Simulation summary

Mo (Im-3m, no. 229), Ti_Mo + B_i defect complex, separated by 2.23 Å, 2 host atoms adjacent to both, 5 Mo around B, 108-site supercell; r²SCAN; shortest B-Mo interatomic distance: 1.98 Å